Calculated properties

* Zn2Sn2Sb3P [#5]: r²SCAN with spin-orbit coupling CB-edge spin splitting Δ_c from r2SCAN 40 meV, CBM k-linear spin-splitting strength (r2SCAN+SOC) 3.31 eV Å, Rashba-like share of the spin pattern at the bottom of the conduction band (r2SCAN meta-GGA) 68 %, single-axis share of the spin texture at the conduction band minimum in r²SCAN 89 %, r2SCAN overall share of conduction-band-edge spins along a single axis 86 %, valence-band-edge valley splitting calculated with r²SCAN 0.000 meV
* CuAlTeS [#9]: r²SCAN with spin-orbit coupling CB-edge spin splitting Δ_c from r2SCAN 0.000 meV, CBM k-linear spin-splitting strength (r2SCAN+SOC) 0.05 eV Å, Rashba-like share of the spin pattern at the bottom of the conduction band (r2SCAN meta-GGA) 0.00 %, valence-band-edge valley splitting calculated with r²SCAN 0.000 meV